DFT results

Calculations on the (110) surface of antiperovskite Ca3BiN [Pm-3m] with r²SCAN yield an ionization energy of 1.99 eV.
With RPBE, we obtain for the (010) facet of MoAlB MAB phase [No. 63] an adsorption energy of O by RPBE of -1.39 eV, an adsorption energy of C by RPBE of 1.82 eV and an adsorption energy of C less that of O by RPBE of 3.22 eV.
Calculations on the (011) surface of Sr2SiS4 [P21/m] with r²SCAN+rVV10 yield a surface energy of 0.46 J/m2.
With r²SCAN, we obtain for the (101) facet of Sr3Mg8Cr(PO4)8 [No. 2] a surface energy of 0.74 J/m2.